Crystal  Case  Method  Remark  Result
bare Ru(0001) surface  one impact of a neutral 25 eV Ar atom, incident along the normal, aimed at a point 0.1 Å from the middle of the widest gap between the top atoms, on a line that passes 1.46 Å from Ru at the top and 1.58 Å from Ru at the top, slab at 0 K, at the moment of the greatest force on the projectile  r2SCAN molecular dynamics  one trajectory, not a mean  force on the incident particle 25.1 eV/Å; rNN(projectile–Ru) 1.73 Å; projectile depth d below the host's uppermost atom (d < 0 above it) -0.78 Å; kinetic energy E_kin of the bombarding particle 8.81 eV
Si(100)-(2×1), with one F on each dimer atom  one impact of a neutral 5 eV H atom, incident along the normal, on a line that passes 1.31 Å from Si 2.5 Å below the top and 0.63 Å from Si 3.9 Å below the top, slab at 0 K, at the moment of the greatest force on the projectile  r2SCAN molecular dynamics  one trajectory, not a mean  force on the incident particle 24.6 eV/Å; rNN(projectile–Si) 1.02 Å; projectile depth d below the host's uppermost atom (d < 0 above it) 2.87 Å; kinetic energy E_kin of the bombarding particle 0.38 eV
(0001) face of graphite  one impact of a neutral 56 eV Ar atom, incident along the normal, on a line that passes 0.70 Å from C at the top and 0.72 Å from C at the top, slab at 0 K, at the moment of the greatest force on the projectile  r2SCAN molecular dynamics  one trajectory, not a mean  force on the incident particle 40.6 eV/Å; rNN(projectile–C) 1.39 Å; projectile depth d below the host's uppermost atom (d < 0 above it) -0.88 Å
bare Pt(111)  one impact of a neutral 6.8 eV Xe atom, incident at 45° from the normal, on a line that passes 0.70 Å from Pt at the top and 1.57 Å from Pt at the top, slab at 0 K, at the moment of the greatest force on the projectile  r2SCAN molecular dynamics  one trajectory, not a mean  force on the incident particle 11.6 eV/Å; rNN(projectile–Pt) 2.17 Å; projectile depth d below the host's uppermost atom (d < 0 above it) -1.77 Å; kinetic energy E_kin of the bombarding particle 2.55 eV
bare W(100) surface  one impact of a neutral 8 eV He atom, incident along the normal, on a line that passes 1.81 Å from W at the top and 1.89 Å from W at the top, slab at 0 K, at the moment of the greatest force on the projectile  r2SCAN molecular dynamics  one trajectory, not a mean  force on the incident particle 10.9 eV/Å; rNN(projectile–W) 1.41 Å; projectile depth d below the host's uppermost atom (d < 0 above it) 1.01 Å; kinetic energy E_kin of the bombarding particle 0.03 eV
structurally rearranged amorphous Si3N4 surface bearing NH2 and NH groups  one impact of a neutral 15 eV Ar atom, incident along the normal, on a line that passes 1.12 Å from N 4.2 Å below the top and 0.41 Å from Si 5.2 Å below the top, slab at 0 K, at the moment of the greatest force on the projectile  r2SCAN molecular dynamics  one trajectory, not a mean; a learned potential made the glass  force on the incident particle 11.8 eV/Å; rNN(projectile–N) 1.99 Å; projectile depth d below the host's uppermost atom (d < 0 above it) 2.92 Å
HfO2(-111) (monoclinic, clean surface)  one impact of a neutral 25 eV H atom, incident along the normal, aimed at a point 0.1 Å from the highest Hf atom, on a line that passes 1.69 Å from O at the top and 0.10 Å from Hf 0.9 Å below the top, slab at 0 K, at the moment of the greatest force on the projectile  r2SCAN molecular dynamics  one trajectory, not a mean  force on the incident particle 97.7 eV/Å; rNN(projectile–Hf) 0.84 Å; projectile depth d below the host's uppermost atom (d < 0 above it) 0.07 Å; kinetic energy E_kin of the bombarding particle 0.68 eV
rearranged form of amorphous SiO2 with F  one impact of a neutral 50 eV Ar atom, incident along the normal, aimed at a point 0.1 Å from the middle of the widest gap between the top atoms, on a line that passes 1.84 Å from F 0.5 Å below the top and 1.56 Å from O 1.2 Å below the top, slab at 0 K, at the moment of the greatest force on the projectile  r2SCAN molecular dynamics  one trajectory, not a mean; a learned potential made the glass  force on the incident particle 31.8 eV/Å; rNN(projectile–O) 1.58 Å; projectile depth d below the host's uppermost atom (d < 0 above it) 3.35 Å; kinetic energy E_kin of the bombarding particle 17.63 eV
MoS2 monolayer  one impact of a neutral 75 eV Ar atom, incident along the normal, aimed at a point 0.1 Å from the middle of the widest gap between the top atoms, on a line that passes 1.73 Å from S at the top and 1.87 Å from S at the top, slab at 0 K, at the moment of the greatest force on the projectile  r2SCAN molecular dynamics  one trajectory, not a mean  force on the incident particle 15.6 eV/Å; rNN(projectile–S) 1.90 Å; projectile depth d below the host's uppermost atom (d < 0 above it) -0.68 Å; kinetic energy E_kin of the bombarding particle 61.37 eV
bare Cu(111) surface  one impact of a neutral 35 eV Ar atom, incident along the normal, on a line that passes 0.71 Å from Cu at the top and 1.90 Å from Cu at the top, slab at 0 K, at the moment of the greatest force on the projectile  r2SCAN molecular dynamics  one trajectory, not a mean  force on the incident particle 69.6 eV/Å; rNN(projectile–Cu) 1.38 Å; projectile depth d below the host's uppermost atom (d < 0 above it) -0.98 Å; kinetic energy E_kin of the bombarding particle 10.58 eV
bare Mo(110) surface  one impact of a neutral 15 eV Ar atom, incident along the normal, aimed at a point 0.1 Å from the middle of the widest gap between the top atoms, on a line that passes 1.56 Å from Mo at the top and 1.72 Å from Mo at the top, slab at 0 K, at the moment of the greatest force on the projectile  r2SCAN molecular dynamics  one trajectory, not a mean  force on the incident particle 16.8 eV/Å; rNN(projectile–Mo) 1.90 Å; projectile depth d below the host's uppermost atom (d < 0 above it) -0.86 Å; kinetic energy E_kin of the bombarding particle 3.34 eV